HSE06 run on Cs4Pt2S2TeSe (Cm, no. 8) finished: E_form = -1.01 eV atom⁻¹
r2SCAN run on Mg2Cd2HgTe5 (Imm2, no. 44), under biaxial strain of +1.6% in the (100) plane finished: energy relative to the unstrained structure = 3.526 meV atom⁻¹, mean in-plane stress (negative in compression) = 1.012 GPa
rev-vdW-DF2 run on Sr2Pd (Fm-3m, no. 225) finished: longitudinal acoustic velocity (polycrystalline average) = 3.132 km/s, polycrystalline transverse sound velocity = 1.580 km/s, θD from the mean sound velocity = 162.9 K
PBEsol run on B4PNSb2 (R3m, no. 160) finished: DOS within ~0.2 eV of EF = 0.113 states/eV per atom